Formula & Case & Method & Remark & Result \\
\hline
the reaction CH3CH(CH3)OH* → CH3CH(CH3)O* + H* on Rh(111) precovered with 3.0 CH2CHCH2 per nm² & 1.01 nm² cell & harmonic transition-state theory on RPBE//rev-vdW-DF2 & any barrier to entering the layer is left out; may be too fast, as any rise to the separated fragments isn't counted & log10 of the unblocked reaction probability per gas-surface encounter at 300 °C (no blocking by the layer) -17.0 \\
a-In-Ga-O (cation ratio In:Ga = 2:1) & In atom (neighbours O at 2.11, 2.15, 2.21, 2.26 and 2.26 Å; H at 1.85 Å; nearest metal Ga at 3.01 Å; 1.85 Å from the defect) at an O vacancy holding one H (charge -1; as H on metal; the missing O was bonded to 2 In and 1 Ga; nearest metals In at 1.9 Å, In at 2.0 Å, Ga at 2.8 Å, In at 3.4 Å and In at 3.4 Å) & r2SCAN ΔSCF & not checked against measurements; a learned potential made the glass; it may ionize in a larger cell; metals trap two of the electrons, and in HSE06 such forms are almost never as stable as charge +1; includes a lasting rearrangement of the glass; without the cell's charged background, about 0.2 eV higher per unit of positive charge & In 3d BE shift vs. mean In BE of the defect-free film -0.29 eV \\